First-principles data

With DFT-HSE06, we obtain for interstitial H near the interface of Al2O3 on cation-terminated In0.5Ga0.5As(001) (7.3 Å into the In0.5Ga0.5As from interface 1, the upper cation-terminated (001) face of In0.5Ga0.5As against Al2O3, bonded to 1 As at charge +1, bonded to 1 Ga at charge -1) (remark: one site in one model; one charge is only metastable; this method missed its lab check; includes rebonding) a ΔQ (+1/-1) of 11.8 amu^½ Å.
Calculations on a germanium atom occupying a silicon lattice site paired with a vacancy on the oxygen sublattice in alpha-quartz silica (M_tot = 0 μ_B at q = 0, M_tot = 1 μ_B at q = -1) with HISS (remark: the same atoms are lower as another defect) yield a ΔQ (0/-1) of 6.01 amu^½ Å and a largest shift in atomic position between the relaxed 0 and -1 charge states of 0.50 Å.
With DFT-r2SCAN, we obtain for a magnesium atom occupying a silicon lattice site paired with a magnesium atom occupying a silicon lattice site in 4H-silicon carbide (one Si(h) and one Si(k) site, total magnetic moment 2 μB in charge state 0 and 3 μB in charge state -1, metastable configuration for charge 0) (remark: may be a broken-symmetry spin state; the spin is unsure) a ΔQ (0/-1) of 0.87 amu^½ Å and a largest shift in atomic position between the relaxed 0 and -1 charge states of 0.07 Å.
With DD-r2SCAN, we obtain for a gold atom occupying a magnesium lattice site in MgO (magnesium oxide) (M_tot = 0 μ_B at q = +3, M_tot = 1 μ_B at q = +2) a ΔQ (+3/+2) of 1.59 amu^½ Å and a largest shift in atomic position between the relaxed +3 and +2 charge states of 0.23 Å.